Simulation summary

## thermal ALD of NbSi2 on Si-terminated NbSi2(10-12) from Nb(N(CH3)2)5, then SiH4, then H2, doses: 10 Pa for 2 s then 100 Pa for 10 s then 100 Pa for 10 s, with 5 s purges
a mean-field microkinetic model on RPBE//rev-vdW-DF2 (worse than guessing on published processes) results
remark: this model missed its lab check; growth from the precursor alone may be false; the model has no sink for the precursor's carbon, so any that stays limits growth; saturation is unsure, as dense layers rebuild the surface; no growth of NbSi2; that may be false, as this functional puts deposition too far uphill
net Nb deposition per ALD cycle at 400 °C: 0.00 atoms/nm²
net Si deposition per ALD cycle at 400 °C: 0.00 atoms/nm²